Computed values

Calculations on Zn on Si's site in 3C-SiC [F-43m] (3C polytype, charge 0, spin 1, about C3v symmetry, nucleus: C with 3 Si at 1.84 Å and 1 Zn at 1.96 Å, 3.36 Å from the atom with the most spin) with HSE yield a principal ¹³C hyperfine value (smallest in size) of -2.43 MHz, a principal ¹³C hyperfine value (middle in size) of -2.43 MHz, a principal ¹³C hyperfine value (largest in size) of -5.81 MHz and a core-polarization part of the isotropic ¹³C hyperfine coupling of -1.99 MHz.
With HSE, we obtain for a pair made of a substitutional O impurity and a substitutional O impurity in C [Fd-3m] (charge +1, spin 1/2, about Cs symmetry, nucleus: C with 4 C at 1.47 to 1.55 Å, 1.47 Å from the atom with the most spin, mean of 2 alike) a principal ¹³C hyperfine value (smallest in size) of -26.9 MHz, a principal ¹³C hyperfine value (middle in size) of -29.9 MHz, a principal ¹³C hyperfine value (largest in size) of -30.9 MHz and a core-polarization part of the isotropic ¹³C hyperfine coupling of 3.55 MHz.